Calculated properties

the gas-phase reaction ZrBr4 + H2S → ZrBr3(SH) + HBr
functional: PBE0-D3(BJ)
modulus of the imaginary harmonic frequency of the transition structure: 84 1/cm
S···H separation in the TS structure for the bond undergoing scission: 1.937 Å
Zr···Br separation in the TS structure for the bond undergoing scission: 3.059 Å
TS Br-H bond distance (bond being made): 1.524 Å
TS Zr-S bond distance (bond being made): 2.525 Å

hydroxylated α-Al2O3(0001) slab bearing 15.3 bridging OH per square nanometer of surface, band of the O-H stretch of hydrogen-bonded OH bonded to two Al (the highest in wavenumber of 4 such; one mode per cell) at the reacting site before the step O-H* + O-MoF5* → (O)2MoF4* + HF (earlier: MoF6 binds at O-H and loses F as HF), 1.4 nm² cell
functional: rev-vdW-DF2
mean internuclear distance r of the bonds taking part in the stretch: 0.969 Å

anatase-phase TiO2 in which 1 Nd and 1 Ta replace Ti atoms in a cell of 8 formula units, lowest arrangement found, stress-free, space group P1, the ideal anatase cell's axes a ≤ b
functional: PBEsol on r2SCAN+rVV10 geometries
remark: not checked against measurements
mean Born effective charge Z*aa of Ti: 6.12 e
bb component of the Born effective charge tensor averaged over Ti sites: 6.14 e
site-averaged BEC of Ti along c: 5.17 e
mean Born effective charge Z*aa of Nd: 3.82 e
bb component of the Born effective charge tensor averaged over Nd sites: 4.19 e
site-averaged BEC of Nd along c: 4.50 e

C2HF3 + H⁺ + 2e⁻ channel in the electron ionization of gas-phase CHF2CHF, parent molecule: 1,2,2-trifluoroethyl radical
functional: CCSD(T)//ωB97X-D3(BJ)
remark: not checked against measurements
minimum energy thermochemically required for the reaction at 0 K: 15.43 eV